compound	system	method	remark	C_Q(¹⁷O) [MHz]
a-InGaZnO₄ (low density, 5.53 g/cc)	O atom (bonded to 2 In, 1 Ga and 1 Zn at 1.84 to 2.32 Å), undefected host, quenched structure no. 2	HSE06 on r²SCAN geometries	such values missed their lab check; a learned potential made the glass	4.15